Q: What does GGA-PBEsol give for MgCdHgZnS4 (I-4)?
A: The volume is 22.8 Å³ per atom.

Q: What does r²SCAN give for Zr2GeSiO8 (P2/m)?
A: The volume is 10.7 Å³ per atom.

Q: What does GGA-PBEsol give for Cs4RbCuSb2 (R-3m)?
A: The volume is 42.0 Å³ per atom.

Task: estimate the PET-OMat-S (machine-learned potential) result for Pd5Ag (Cmmm).
Answer: volume 15.7 Å³ per atom